## monoclinic MgZnO2 (space group Cm, No. 8)
GGA-PBEsol results
lattice constant a: 11.71 Å
lattice constant b: 3.270 Å
lattice constant c: 5.613 Å
density: 4.262 g/cm³
mean distance to the nearest neighbour: 1.968 Å
β of the conventional cell: 118.1 °